DFT results

With HSE06, we obtain for Al13P2 (R-3m) a calculated energy gap of 0.00 eV.
With r2SCAN, we obtain for ordered In0.5Al0.5Ni (P4/mmm) a mean atomic volume of 13.4 Å^3/atom.
With PET-OMat-S (machine-learned potential), we obtain for V2Ir3Zn (P4/mmm) a C44 of 111.2 GPa, a maximum zone-centre phonon frequency ω_max of the modelled cell of 283.2 cm-1, a Poisson's ratio (Voigt–Reuss–Hill average) of 0.307, a longitudinal acoustic velocity (polycrystalline average) of 4.933 km/s, a transverse elastic wave velocity in the polycrystal of 2.602 km/s and a Debye temperature from elastic constants of 358.9 K.
Calculations on Y2MnZn4Ga3 (P-4m2) with PBEsol+SOC yield a calculated energy gap of 0.00 eV.
Calculations on TiTa4Cr5 (P4/mmm) with r2SCAN-L yield a formation energy of 0.04 eV/atom.
Calculations on Fe4CoSi2 (R-3m) with RPA@PBEsol (remark: doubtful: it includes the strain energy of another functional's geometry) yield a formation energy of -0.22 eV/atom.
Calculations on Sr2RuZnO6 (I4/m) with PBEsol+SOC yield a net magnetic moment μ of 0.20 μB per atom.
With HSE06, we obtain for MoMnBr5 (C2/c) a net magnetic moment μ of 0.29 μB per atom.
Calculations on In3CuO (P4/mbm) (same cell size and shape as Sc3CuO) with r2SCAN yield an electronic density of states near the Fermi level (within about 0.2 eV) of 0.290 states/eV per atom.
Calculations on Cr3IrN (Pm-3m) with r2SCAN (remark: doubtful) yield a mean atomic volume of 11.6 Å^3/atom.
Calculations on CoNi2 (C2/m) with PET-OMat-S (machine-learned potential) yield a mean atomic volume of 10.8 Å^3/atom.
Calculations on VCuCd2 (P4/mmm) (on the lattice of VCuGa2) with N12 yield an electronic density of states near the Fermi level (within about 0.2 eV) of 0.876 states/eV per atom, an average Fermi velocity of 2.652 10⁵ m/s, a spin polarization P close to the Fermi level of -32.52 %, a maximum atom-resolved spin moment of 0.789 μB, a Poisson's ratio (Voigt–Reuss–Hill average) of 0.376 and a longitudinal acoustic velocity (polycrystalline average) of 5.894 km/s.
Calculations on NpPd2Si2 (I4/mmm) (+3.6% (110) biaxial strain, out-of-plane dimension fixed) with PBEsol (remark: not the ground state) yield a net magnetic moment μ of 0.78 μB per atom.
With PBEsol, we obtain for Al2SiO5 (Cmcm) (on the lattice of Al2TiO5) a bulk modulus of 152 GPa. Measurements on unstrained Al2SiO5 (sillimanite, Pnma) find a bulk modulus of 171 GPa (300 K).
Calculations on ordered Zr0.5Ti0.5Si0.75Ge0.25Te (Cc) with HSEsol (remark: doubtful: it includes the strain energy of another functional's geometry) yield an E − E(Fmm2 ordering) of 5.696 meV/atom.
With TASK, we obtain for Be8CoIrAl2 (P-4m2) a calculated energy gap of 0.59 eV.